hexagonal YBiIn$_2$O$_6$ (space group #187), 2 + 2 superlattice | evGW0@PBEsol | calculated E$_g$ 2.06 eV
tetragonal Zr$_2$Cu$_2$SnSiP$_2$ (space group #115) | LDA | calculated E$_g$ 0.00 eV